DFT results

formula	space group	functional	formation energy from the elements [eV/atom]
TaAlGe	Cmcm, No. 63	r2SCAN	-0.20
Hf3SiO8	I-42m, No. 121	MACE-MPA-0 (machine-learned potential)	-3.49